Q: What does HSE06+D3(BJ) give for a substitutional N impurity at the S site (N(S)) (site 1 of 3) in Sc2Sb2S3Se3 (R3m, rhombohedral) (1 in 12) (remark: doubtful)?
A: The substitution energy is 2.90 eV.

Task: estimate the PBEsol result for Te substituting for Nb in tetragonal YNbO4 (I41/a) (1 in 10).
Answer: substitution energy 7.11 eV

Task: estimate the r²SCAN result for a substitutional Y impurity at the Mg site (Y(Mg)) in MgB4 (Pnma, orthorhombic) (1 in 8).
Answer: substitution energy -0.59 eV

Task: estimate the SevenNet-0 (machine-learned potential) result for a substitutional Ti impurity at the Ta site (Ti(Ta)) in Tl3TaS4 (I-43m, cubic) (1 in 4).
Answer: substitution energy -0.32 eV